Computed values

We ran r²SCAN on the (110) face of ScNi2 (Fd-3m, #227) (outermost layer ScNi, subsurface Ni) and found that its work function is 3.54 eV. When the (001) face of Nb5MoSn2 (P-4m2, #115) (outermost layer half a plane of Nb, subsurface Nb2Sn) is calculated with r²SCAN, the tensile surface stress averaged over directions is 1.8 N/m. We ran r²SCAN on the (01-1) face of SrRhF6 (P-1, #2) (outermost layer F, subsurface F and F) and found that its filled surface states above valence top is 0.16 eV and its tensile surface stress averaged over directions is 0.8 N/m. We ran r²SCAN on the (Si_Al + V_Al) complex in alpha-aluminum oxide (R-3c, #167) (remark: Si_Al–v_Al(-4) may not be converged; Si_Al–v_Al can rearrange into a lower defect; v_Al can rearrange into a lower defect) and found that its binding energy (positive if they attract) (Si_Al(-1) + v_Al(-3) → Si_Al–v_Al(-4)) is -0.28 eV.